Computed values

crystal	symmetry	system	functional	remark	result
thallium magnesium fluoride Tl2MgF4	I4/mmm	-	r2SCAN meta-GGA	-	directionally averaged hole effective mass (harmonic mean) 0.945 m0
Zr2S2SeTe	P3m1	-	HSE06 hybrid DFT	-	calculated electronic band gap 0.00 eV
intermetallic MgAgZn2	I-4m2	-	DFT (PBEsol)	-	cell length a 4.086 Å; unit-cell edge length c 7.579 Å; calculated density 6.902 g/cc; mean NN distance 2.786 Å
Sn2GeSiO8	Cmmm	-	DFT-LDA	doubtful: it includes the strain energy of another functional's geometry	formation enthalpy -2.21 eV atom⁻¹
calcium magnesium silicide CaMgSi3	Pmn21	-	r2SCAN meta-GGA	-	mean atomic volume 22.5 Å3/atom
cesium rubidium bismuth fluoride CsRb2BiF6	R3	-	DFT (PBEsol)	-	formation enthalpy -2.65 eV atom⁻¹
copper vanadium sulfide Cu2VS4	P-42m	-	rVV10	-	bulk modulus 29 GPa
beryllium cadmium selenide BeCdSe2	Cm	1 GPa	PET-OMAD-S+D3(BJ) (machine-learned potential)	-	mean atomic volume 20.8 Å3/atom
iridium palladium germanide IrPdGe	P-62m	-	HSE06 hybrid DFT	-	formation enthalpy -0.40 eV atom⁻¹
cadmium lead fluoride CdPbF6	R-3	biaxially strained by +1.5% in the (0001) plane	DFT-LDA	-	lowest zone-center optical phonon frequency (negative if imaginary) 68.60 cm-1
intermetallic MnFeNiGa	F-43m	-	MACE-MPA-0 (machine-learned potential)	-	mean atomic volume 12.1 Å3/atom
SrMgYWO6	Cm	using the CaMgYWO6 cell parameters	MACE-MPA-0 (machine-learned potential)	without LO-TO splitting	highest optical phonon frequency at Γ 745 cm-1
LiHgBr3	C2/m	+1% biaxial strain in the (001) plane, other dimensions held	rVV10	-	lowest zone-center optical phonon frequency (negative if imaginary) 14.22 cm-1
Sc2IrAg	P4/mmm	-	MACE-MPA-0 (machine-learned potential)	-	lowest zone-center optical phonon frequency (negative if imaginary) 62.28 cm-1
intermetallic Ca2Co3Zn	R-3m	-	r2SCAN meta-GGA	-	formation enthalpy 0.03 eV atom⁻¹
intermetallic Hf2Al	I4/mcm	-	DFT-LDA	-	D(E) averaged from about 0.4 eV below to about 0.4 eV above E_F 1.049 states/eV per atom
KScTeSe	P1	-	HSE06 hybrid DFT	doubtful	m_e* 0.62 m0
ordered GeSe0.5Te0.5	R3m	-	rVV10	-	m_e* 0.23 m0
intermetallic Sc6NiRu2Ir3	C2/m	-	r2SCAN meta-GGA	-	formation enthalpy -0.90 eV atom⁻¹
lithium aluminum bismuth oxide LiAl2BiO6	R3	-	DFT (PBEsol)	doubtful	directionally averaged hole effective mass (harmonic mean) 1.861 m0
Zn2AsN3	Cmc21	-	DFT (PBEsol)	-	transverse elastic wave velocity in the polycrystal 3.753 km/s; elastic Debye temperature θ_D 553.0 K
intermetallic PdNiIn2	Fm-3m	-	DFT-LDA	-	bulk modulus 153 GPa
barium calcium niobium boride BaCaNb2B8	Immm	-	DFT (PBEsol)	-	calculated electronic band gap 0.00 eV
Pb2GeSiO8	C2/m	-	optB86b-vdW	doubtful: it includes the strain energy of another functional's geometry	formation enthalpy -1.53 eV atom⁻¹